{"compound": "third transition state in the aqueous cleavage of the Ge-O bond of Ge(OH)3-OSi(OH)3 (a cluster model of SiGe's oxide) by HCl", "system": "3 further explicit waters, etchant at 1 mol/L, its parts already together, associative path; at this point: Ge-O breaks", "method": "ωB97M-V/SMD//B3LYP-D4", "WBI(Ge–O_leaving)": 0.15, "net atomic charge of the germanium centre from intrinsic atomic orbitals [e]": 1.61, "charge of the departing O atom in the intrinsic atomic orbital basis [e]": -0.89}